Computed values

According to r2SCAN-D4/SMD//B3LYP-D4, the aqueous cleavage of the Si-H bond of Si(GeH3)2(SiH3)-H (a cluster model of SiGe) by OH⁻ (3 further explicit waters, etchant at 1 mol/L, associative path) (remark: this method missed its lab check) has an activation free energy at 25 °C (largest rise from the reactants or any earlier minimum) of 72.3 kJ/mol and a log10 of the reaction rate per bond in 1/s from the Eyring equation at 25 °C with 1 M etchant of 0.1.

At the ωB97M-V/SMD//B3LYP-D4 level, Ge–Si bond oxidation in Ge(OH)3-SiH3 (SiGe model cluster) by aqueous HO2⁻ (microsolvated by 3 additional H2O, etchant at 1 M, multistep oxidative route, not the lowest identified) (remark: this method missed its lab check; ωB97M-V's barriers for Ge and SiGe are far above those from measured etch rates) shows an activation free energy at 25 °C (largest rise from the reactants or any earlier minimum) of 82.2 kJ/mol.

At the PBE0-D3(BJ)/SMD//B3LYP-D4 level, the reaction of the F⁻ anion with the silicon nitride model compound Si(OH)3-NHSiF3 to break the Si–N bond under aqueous conditions (explicit solvation by 3 further H2O, 1 mol dm⁻³ etchant, by an associative mechanism) (remark: this method missed its lab check; ωB97M-V's Si-N barriers are far below those from measured etch rates) shows an activation free energy at 25 °C (largest rise from the reactants or any earlier minimum) of 70.0 kJ/mol and a log10 of the reaction rate per bond in 1/s from the Eyring equation at 25 °C with 1 M etchant of 0.5.

According to ωB97M-V/C-PCM//B3LYP-D4, Si–Si bond breaking by HF attack on Si(OH)F2-SiH3 in water (cluster model for Si) (explicit solvation by 3 further H2O, 1 mol dm⁻³ etchant, by an associative mechanism) (remark: this method missed its lab check) has an activation free energy at 25 °C (largest rise from the reactants or any earlier minimum) of 111.0 kJ/mol and a log10 of the reaction rate per bond in 1/s from the Eyring equation at 25 °C with 1 M etchant of -6.6.

At the ωB97M-V/SMD//B3LYP-D4 level, the aqueous cleavage of the Si-O bond of SiF3-OSO2OH (a cluster model of SiO2 in sulfuric acid) by HF2⁻ (3 further explicit waters, etchant at 1 mol/L, an alternative to the lowest path found, associative path) (remark: this method missed its lab check; rough, as a constrained structure stands in for a saddle) shows an activation free energy at 25 °C (largest rise from the reactants or any earlier minimum) of 25.7 kJ/mol.

According to r2SCAN-D4/SMD//B3LYP-D4, the aqueous cleavage of the Ge-O bond of Ge(OH)3-OH by HCl (3 further explicit waters, etchant at 1 mol/L, its parts already together, associative path) (remark: this method missed its lab check) has an activation free energy at 25 °C (largest rise from the reactants or any earlier minimum) of 24.7 kJ/mol and a decadic logarithm of the Eyring–Polanyi rate per bond in s⁻¹ at 25 °C with the pre-formed etchant complex at 1 mol dm⁻³ of 8.5.

At the r2SCAN-D4/SMD//B3LYP-D4 level, the aqueous cleavage of the Si-Ge bond of SiF3-GeH3 (a cluster model of SiGe) by HF (3 further explicit waters, etchant at 1 mol/L, associative path) (remark: this method missed its lab check; a lower path may exist; ωB97M-V's barriers for Ge and SiGe are far above those from measured etch rates) shows an activation free energy at 25 °C (largest rise from the reactants or any earlier minimum) of 77.9 kJ/mol and a log10 of the reaction rate per bond in 1/s from the Eyring equation at 25 °C with 1 M etchant of -0.9.

According to ωB97M-V/C-PCM//B3LYP-D4, the GeH2(SiH3)-SiH3 + HOCl reaction in water (Ge–Si bond oxidation, cluster model of SiGe) (extra explicit H2O: 3, etchant: 1 mol/L, mechanism: one-step oxidation) (remark: this method missed its lab check; ωB97M-V's barriers for Ge and SiGe are far above those from measured etch rates) has an activation free energy at 25 °C (largest rise from the reactants or any earlier minimum) of 118.7 kJ/mol and a log10 of the reaction rate per bond in 1/s from the Eyring equation at 25 °C with 1 M etchant of -8.0.

At the ωB97M-V/SMD//B3LYP-D4 level, aqueous acid attack by H3O⁺ on cluster-modeled GeO2 (Ge(OH)3-OGeH3) with hydrolytic Ge-O bond rupture (explicit solvation by 3 further H2O, 1 mol dm⁻³ etchant, by an associative mechanism) (remark: this method missed its lab check; probably too high, as the hydronium must stay beside the bond) shows an activation free energy at 25 °C (largest rise from the reactants or any earlier minimum) of 54.0 kJ/mol, a log10 of the reaction rate per bond in 1/s from the Eyring equation at 25 °C with 1 M etchant of 3.3 and a log_10 of the second-order transition-state theory rate constant per bond in M⁻¹ s⁻¹ (25 °C, dilute limit) of 3.3.

According to ωB97M-V/SMD//B3LYP-D4, Si-N bond breaking by HF(aq) plus H3O⁺(aq) in SiCN modeled as a Si(CH3)(OH)2-NHSiH3 cluster (microsolvated by 3 additional H2O, c(preassociated etchant) = 1 mol/L, associative path) (remark: this method missed its lab check; ωB97M-V's Si-N barriers are far below those from measured etch rates) has an activation free energy at 25 °C (largest rise from the reactants or any earlier minimum) of 21.0 kJ/mol and a decadic logarithm of the Eyring–Polanyi rate per bond in s⁻¹ at 25 °C with the pre-formed etchant complex at 1 mol dm⁻³ of 9.1.

According to PBE0-D3(BJ)/SMD//B3LYP-D4, wet-chemical oxidation by aqueous HO2⁻ of the Ge-H bond in GeH2(GeH3)-H (cluster model for germanium) (extra explicit H2O: 3, etchant: 1 mol/L, mechanism: one-step oxidation) (remark: this method missed its lab check; B3LYP-D4 and ωB97M-V disagree, so the saddle may be misplaced; ωB97M-V's barriers for Ge and SiGe are far above those from measured etch rates) has an activation free energy at 25 °C (largest rise from the reactants or any earlier minimum) of 113.8 kJ/mol and a log10 of the reaction rate per bond in 1/s from the Eyring equation at 25 °C with 1 M etchant of -7.1.

At the LC-ωPBE-D3(BJ)/SMD//B3LYP-D4 level, Ge–H cleavage of Ge(GeH3)2F-H by HF2⁻ (germanium cluster model, aqueous) (microsolvated by 3 extra waters, 1 mol/L etchant, direct reaction without forming an adduct, not the most favorable path found) (remark: this method missed its lab check; ωB97M-V's barriers for Ge and SiGe are far above those from measured etch rates) shows an activation free energy at 25 °C (largest rise from the reactants or any earlier minimum) of 129.2 kJ/mol.

At the PBE0-D3(BJ)/SMD//B3LYP-D4 level, the aqueous cleavage of the Si-N bond of Si(NH2)3-NHSiH3 (a cluster model of silicon nitride) by H2F3⁻ (3 further explicit waters, etchant at 1 mol/L, associative path) (remark: this method missed its lab check; probably overstates the barrier, as another protonated group would leave first; ωB97M-V's Si-N barriers are far below those from measured etch rates) shows an activation free energy at 25 °C (largest rise from the reactants or any earlier minimum) of 37.3 kJ/mol and a log10 of the reaction rate per bond in 1/s from the Eyring equation at 25 °C with 1 M etchant of 6.3.

At the PBE0-D3(BJ)/SMD//B3LYP-D4 level, Ge–S bond cleavage in GeH2(OH)-SGeH3 (a cluster model of GeS2) by H3PO4 in aqueous solution (reactants plus 3 explicit H2O, etchant conc. 1 M, direct non-adduct route) (remark: this method missed its lab check) shows an activation free energy at 25 °C (largest rise from the reactants or any earlier minimum) of 76.6 kJ/mol and a log10 of the reaction rate per bond in 1/s from the Eyring equation at 25 °C with 1 M etchant of -0.6.

At the ωB97M-V/C-PCM//B3LYP-D4 level, hydrolysis of the Si–N bond in the SiCN cluster model Si(OH)3-N(CH3)2 by H2O in aqueous solution (alternative associative route rather than the lowest found, in neat water with 3 additional explicit waters) (remark: this method missed its lab check; ωB97M-V's Si-N barriers are far below those from measured etch rates) shows an activation free energy at 25 °C (largest rise from the reactants or any earlier minimum) of 49.5 kJ/mol.

At the ωB97M-V/SMD//B3LYP-D4 level, the aqueous cleavage of the In-Sb bond of InCl2(H2O)-SbH2 (a cluster model of InSb) by HF (3 further explicit waters, etchant at 1 mol/L, a path on which the metal first binds the new group) (remark: this method missed its lab check; the metal has fewer neighbors than in many solids, so may react far more easily than its film; the metal may hold too few waters; ωB97M-V's barriers on metals are below measured ones) shows an activation free energy at 25 °C (largest rise from the reactants or any earlier minimum) of 100.6 kJ/mol and a log10 of the reaction rate per bond in 1/s from the Eyring equation at 25 °C with 1 M etchant of -4.8.

At the ωB97M-V/C-PCM//B3LYP-D4 level, the aqueous cleavage of the Si-O bond of SiF3-OB(OH)3⁻ (a cluster model of borosilicate glass) by water (3 additional explicit water molecules, pure water, associative mechanism) (remark: this method missed its lab check; rough, as its top isn't a saddle) shows an activation free energy at 25 °C (largest rise from the reactants or any earlier minimum) of 26.8 kJ/mol and a log10(k_Eyring/s⁻¹) per bond at 25 °C in pure water of 8.1.

According to PBE0-D3(BJ)/SMD//B3LYP-D4, the aqueous cleavage of the Si-H bond of Si(NH2)3-H (a cluster model of hydrogen-rich nitride or polysilazane) by OH⁻ (associative alternative to the lowest reaction path identified, at 1 M etchant with 3 more explicit waters) (remark: this method missed its lab check) has an activation free energy at 25 °C (largest rise from the reactants or any earlier minimum) of 62.5 kJ/mol.

At the LC-ωPBE-D3(BJ)/SMD//B3LYP-D4 level, F⁻-mediated splitting of GeF3-OGe(OH)3 (GeO2 model cluster) at its Ge–O bond under aqueous conditions (associative alternative to the lowest reaction path identified, at 1 M etchant with 3 more explicit waters) (remark: this method missed its lab check; rough, as a constrained structure stands in for a saddle) shows an activation free energy at 25 °C (largest rise from the reactants or any earlier minimum) of 36.5 kJ/mol.

At the LC-ωPBE-D3(BJ)/SMD//B3LYP-D4 level, the H2PO4⁻-induced splitting of the Si–N bond of the water-solvated silicon nitride cluster Si(NH2)3-NH2 (explicit solvation by 3 further H2O, 1 mol dm⁻³ etchant, by an associative mechanism) (remark: this method missed its lab check; ωB97M-V's Si-N barriers are far below those from measured etch rates) shows an activation free energy at 25 °C (largest rise from the reactants or any earlier minimum) of 25.8 kJ/mol and a log10 of the reaction rate per bond in 1/s from the Eyring equation at 25 °C with 1 M etchant of 8.3.

According to PBE0-D3(BJ)/SMD//B3LYP-D4, the oxidation of the Si–C bond in SiF3-CH3 (a cluster model of a low-k organosilicate dielectric) by aqueous H2SO5 (3 further explicit waters, etchant at 1 mol/L, its parts already together, an alternative to the lowest path found, one-step oxidation) (remark: this method missed its lab check) has an activation free energy at 25 °C (largest rise from the reactants or any earlier minimum) of 146.7 kJ/mol.

According to ωB97M-V/C-PCM//B3LYP-D4, the aqueous cleavage of the Si-O bond of Si(OH)2-O in the ring Si(OH)2O(Si(OH)2O)3 (a cluster model of SiO2) by acid hydrolysis with H3O⁺ (explicit solvation by 3 further H2O, 1 mol dm⁻³ etchant, by an associative mechanism) (remark: this method missed its lab check; probably too high, as the hydronium must stay beside the bond) has an activation free energy at 25 °C (largest rise from the reactants or any earlier minimum) of 81.9 kJ/mol and a log10 of the reaction rate per bond in 1/s from the Eyring equation at 25 °C with 1 M etchant of -1.6.

At the PBE0-D3(BJ)/SMD//B3LYP-D4 level, the aqueous cleavage of the Si-Cl bond of SiCl3-Cl by water (helped by HF) (3 further explicit waters, etchant at 1 mol/L, associative path) (remark: this method missed its lab check) shows an activation free energy at 25 °C (largest rise from the reactants or any earlier minimum) of 61.9 kJ/mol and a log10 of the reaction rate per bond in 1/s from the Eyring equation at 25 °C with 1 M etchant of 2.0.

At the ωB97M-V/SMD//B3LYP-D4 level, the HF2⁻-induced splitting of the Si–N bond of the water-solvated silicon nitride cluster Si(NH2)2F-NHSiH3 (associative alternative to the lowest reaction path identified, at 1 M etchant with 4 more explicit waters) (remark: this method missed its lab check; ωB97M-V's Si-N barriers are far below those from measured etch rates) shows an activation free energy at 25 °C (largest rise from the reactants or any earlier minimum) of 56.9 kJ/mol.